Computed values

## monoclinic CoGe (No. 12)
RPBE results
remark: not checked against measurements
product ρλ of resistivity and mean free path (constant mean free path, xx, along a): 32.8 ×10⁻¹⁶ Ω m²
product ρλ of resistivity and mean free path (constant mean free path, yy, along b): 6.29 ×10⁻¹⁶ Ω m²
product ρλ of resistivity and mean free path (constant mean free path, zz): 19.2 ×10⁻¹⁶ Ω m²
product ρλ of resistivity and mean free path (constant mean free path, xz): 1.21 ×10⁻¹⁶ Ω m²
product ρλ of resistivity and mean free path (constant mean free path, averaged over directions): 12.4 ×10⁻¹⁶ Ω m²

## H₂PO₄⁻-mediated Si–N bond breaking in the Si(OH)F₂-NHSiH₃ cluster model of silicon nitride in water, 3 further explicit waters, etchant at 1 mol/L, associative path
PBE0-D3(BJ)/SMD//B3LYP-D4 results
remark: this method missed its lab check
Gibbs energy of the reactant complex relative to the separated reactants (25 °C): -4.0 kJ/mol
Gibbs energy of the first transition state relative to the separated reactants (Si-O forms, 25 °C): 12.9 kJ/mol
Gibbs energy of the first intermediate relative to the separated reactants (adduct, 25 °C): 3.4 kJ/mol
Gibbs energy of the second transition state relative to the separated reactants (H transfer, 25 °C): 16.1 kJ/mol
Gibbs energy of the second intermediate relative to the separated reactants (adduct, 25 °C): -4.3 kJ/mol
Gibbs energy of the third transition state relative to the separated reactants (Si-N breaks, 25 °C): 12.1 kJ/mol

## unsupported (001) nanosheet comprising 6 cationic layers of orthorhombic Pca21-ZrO₂, polar axis c, 1×2 cell, with 2 × (OH⁻ added on the positive face and H⁺ added on the negative face), doped with 1 Ta for Zr and 1 N for O per 53 Å² cell, dopants in the middle layers
r2SCAN+rVV10 results
remark: not checked against measurements
shortest distance from Ta to N: 1.97 Å
mean change in the bond vectors far from the dopants: 0.02 Å

## reaction TaCp(CO)4(g) + 2 SiH3N(CH3)2(g) → TaSi2(s) + 2 CH3NCH2(g) + 5/2 C2H4(g) + 4 CO(g) + 3/2 H2(g)
ωB97M-V with measured sublimation enthalpies and rev-vdW-DF2's formation energy of the solid results
remark: this method missed its lab check
reaction enthalpy at 298 K: 3.10 eV

## amorphous In-Ga oxide (In:Ga = 1:5), Ga atom (bonded to 4 O; 3.12 Å from the defect) at an O vacancy (charge +2; the missing O was bonded to 4 Ga; nearest metals Ga at 2.2 Å, Ga at 2.3 Å, Ga at 3.1 Å, Ga at 3.1 Å and Ga at 3.1 Å)
r2SCAN results
remark: not checked against measurements; a learned potential made the glass; includes a lasting rearrangement of the glass; without the cell's charged background, about 0.2 eV higher per unit of positive charge; with the core hole its sign may differ
initial-state Ga 1s binding-energy shift (relative to its element's mean in the defect-free film): 0.37 eV
initial-state Ga 1s binding-energy shift (relative to the same atom without the defect): 0.18 eV

## amorphous Ga-Zn oxide (Ga:Zn = 1:2), Zn atom (bonded to 5 O; 3.89 Å from the defect) at an O vacancy holding one H (charge +1; as H on metal; the missing O was bonded to 3 Ga; nearest metals Ga at 1.8 Å, Ga at 1.9 Å, Ga at 2.5 Å, Zn at 3.4 Å and Zn at 3.6 Å)
r2SCAN results
remark: such values missed their lab check; a learned potential made the glass; includes a lasting rearrangement of the glass
quadrupole coupling C_Q of ⁶⁷Zn: 27.5 MHz
field-gradient asymmetry η: 0.32

## m-HfO₂, defect pair of Mg replacing Hf and C replacing O, charge +1, spin 1/2, on the O site with 3 Hf at a mean 2.08 Å, about C1 symmetry, nucleus: O with 3 Hf at 2.08 to 2.23 Å and 1 Mg at 2.10 Å, 3.12 Å from the atom with the most spin
DD-PBE0 on HSE06 geometries results
isotropic ¹⁷O hyperfine coupling a: -13.7 MHz
axial ¹⁷O hyperfine coupling b (A∥ = a + 2b): -3.31 MHz
quadrupole coupling eQVzz/h of ¹⁷O: 1.46 MHz
net spin on the atom (in its Voronoi cell): 0.024 electrons

## amorphous In-Zn oxide (In:Zn = 1:3), O atom (bonded to 2 In and 1 Zn; 3.50 Å from the defect) at an O vacancy (charge +2; the missing O was bonded to 3 In and 1 Zn; nearest metals In at 2.0 Å, Zn at 2.3 Å, In at 2.4 Å, In at 2.7 Å and In at 3.5 Å)
r2SCAN results
remark: not checked against measurements; a learned potential made the glass; includes a lasting rearrangement of the glass; without the cell's charged background, about 0.2 eV higher per unit of positive charge; with the core hole its sign may differ
initial-state O 1s binding-energy shift (relative to its element's mean in the defect-free film): -0.24 eV
initial-state O 1s binding-energy shift (relative to the same atom without the defect): 0.04 eV

## Al vacancy near the interface of a Si₃N₄ layer on the polar faces of Al₀.₂₅Ga₀.₇₅N, 1.4 Å into the Al0.25Ga0.75N from interface 2, the N face, (000-1), of Al0.25Ga0.75N against Si3N4, at a site bonded to 4 N
HSE06 results
remark: one site in one model; includes a wider rearrangement of the stack; this method missed its lab check
transition level above valence band of Al0.25Ga0.75N (+3/+1): 1.29 eV
transition level below conduction band of Al0.25Ga0.75N (+3/+1): 2.43 eV
transition level above valence band of amorphous Si3N4 (+3/+1): 0.81 eV
transition level below conduction band of amorphous Si3N4 (+3/+1): 3.63 eV
transition level above valence band of Al0.25Ga0.75N (+1/-1): 1.98 eV
transition level below conduction band of Al0.25Ga0.75N (+1/-1): 1.74 eV

## protonolysis reaction InCl₃ + (CH₃)₃CNH₂ → In((CH₃)₃CNH)Cl₂ + HCl in the gas phase
ωB97X-D3(BJ) results
In-N distance (new bond in the first product): 1.99 Å
In-N Mayer bond order (new bond in the first product): 1.10
Hirshfeld charge on the In in the first product: 0.64 e
H-Cl distance (new bond in the second product): 1.28 Å
H-Cl Mayer bond order (new bond in the second product): 0.99

## amorphous Ga-Zn-O with Ga:Zn = 2:1, H atom (neighbours Zn at 1.64 Å (which has 3 O), Ga at 1.69 Å (4 O); nearest O at 2.31 and 2.52 Å) at an O vacancy holding one H (charge +1; as H on metal; the missing O was bonded to 2 Ga and 1 Zn; nearest metals Ga at 1.6 Å, Zn at 1.9 Å, Ga at 2.1 Å, Zn at 3.4 Å and Zn at 3.7 Å)
LAK on r2SCAN geometries results
remark: such values missed their lab check, which had only other elements; a learned potential made the glass
quadrupole coupling C_Q of ²H: 0.067 MHz
field-gradient asymmetry η: 0.55

## amorphous InGaZnO₄ bearing 6.9 OH groups per square nanometer, C atom (in C8H19N2OW; bonded to N and 3 C; one of 2 alike) of the adsorbed product of the step O-W(NtBu)2(NMe2)* + H2O → O-W(NtBu)2(OH)* + HNMe2 (earlier: W(NtBu)2(NMe2)2 binds at O-H and loses NMe2 as HNMe2), coverage 0.86 per nm²
r2SCAN ΔSCF on r2SCAN+rVV10 geometries results
remark: not checked against measurements; one small patch, and a learned potential made the glass; the surface is metastable, as it has a lower form; the product may have lower forms
core-level C 1s binding-energy shift (relative to C bonded to N and 3 C in gaseous W(NtBu)2(NMe2)2): -0.26 eV
initial-state part of the C 1s shift (relative to C bonded to N and 3 C in gaseous W(NtBu)2(NMe2)2): 0.53 eV
final-state (screening) part of the C 1s shift (relative to C bonded to N and 3 C in gaseous W(NtBu)2(NMe2)2): -0.79 eV

## wurtzite AlN (No. 186), defect pair of Y replacing Al and Ga replacing Al, charge +1, spin 1/2, about C1 symmetry, nucleus: Ga with 4 N at 1.90 to 1.97 Å, part of the defect, 1.97 Å from the atom with the most spin
r2SCAN on HSE06 geometries results
quadrupole coupling eQVzz/h of ⁶⁹Ga: 23.7 MHz
net spin on the atom (in its Voronoi cell): -0.006 electrons

## zincblende AlAs (No. 216), H interstitial, net spin 1 μB at charge 0 and 0 μB at charge -1
HSE06 + one-dimensional multiphonon theory results
remark: one charge is never the lowest (negative U); from an extrapolated curve; other routes probably dominate; such values missed their lab check badly, and real capture can be far faster
direct multiphonon capture cross-section at 300 K (hole capture at charge -1): 1.6e-17 cm²
direct multiphonon capture cross-section at 150 K (hole capture at charge -1): 3.1e-17 cm²
direct multiphonon capture cross-section at 450 K (hole capture at charge -1): 9.9e-18 cm²
direct multiphonon capture coefficient at 300 K (hole capture at charge -1): 1.9e-10 cm³/s
activation energy of the capture cross-section near 300 K (hole capture at charge -1): -0.03 eV

## Si₃H₈* → SiH₃SiH₂SiH₂* + H* on Ru/Si-terminated CsCl-type RuSi(110) with 7.2 Cl/nm² preadsorbed, 0.97 nm² cell
r2SCAN+rVV10//rev-vdW-DF2 results
remark: the same calculation in rev-vdW-DF2 missed its lab check on clean surfaces' barriers; the surface itself rearranges; the layer rearranges into a higher form than its reference, and a lower one may exist; it may split as it lands; the barrier may be too high, as the path starts above the reactants' lowest state; the saddle has no imaginary mode on a rigid slab; the saddle is mainly another motion than the bond's breaking
activation barrier from the adsorbed reactant: 1.17 eV

## Pd2Si (P-62m), Y migration by the vacancy mechanism, on Pd's site, paired with a vacancy of Pd, rich limits set by the pure elements or spontaneous vacancies, ignoring other compounds
r2SCAN results
remark: this method missed its lab check; diffusion in real samples may be far faster
activation energy of diffusion with equilibrium vacancies (Pd-rich): 2.47 eV
activation energy of diffusion with equilibrium vacancies (Si-rich): 1.43 eV